| crystal | space group | case | functional | result |
|---|---|---|---|---|
| Ag2Ti2VO6(PO4) | Pna21 | (201) surface | r2SCAN+rVV10 | surface energy σ 0.8 J/m² |
| PtGeTe | No. 29 | - | Boltzmann transport at a constant relaxation time (r2SCAN's bands fitted to HSE06's, with spin-orbit coupling) | Nv*K* at 600 K for a hole density of 10²¹ cm⁻³ 9.2 |
| Zr3Si4Se | No. 59 | spin-orbit: if heavy | r2SCAN | line resistivity at 8 nm linewidth and 300 K (square cross-section, r2SCAN with any spin-orbit coupling correction) 46.8 μΩ cm |
| IrRu2 | No. 194 | wavelength: 633, thickness: 10 | PBEsol | yellowness (b*) 1; chroma 1; planar-surface αs 22 %; T_vis (daylight, 10 nm thick film) 8 %; width of the spectral range with hyperbolic behavior 0.00 eV; reflectance difference between polarizations at 633 nm 6 points |